First-principles data

formula; space group; system; method; remark; effective diffusion activation energy parallel to b at 300 °C, divacancy mechanism, including formation and migration terms [eV]
Al₆Re; Cmcm; 0.2 at.% excess Re; r²SCAN + dilute-defect thermodynamics; "this method missed its lab check on diffusion in compounds; a lower path may exist; may depend on the cell's size"; 6.95